melt-quenched amorphous Nb-Al-Te-O (cation ratio Nb:Al:Te = 17:11:72) by r2SCAN+rVV10 (remark: a learned potential made the glass) -> density 5.067 g/cm³, Young's modulus 50.7 GPa, mean coordination of the cations 4.32, mean bond length 1.934 Å, formation energy -1.63 eV/atom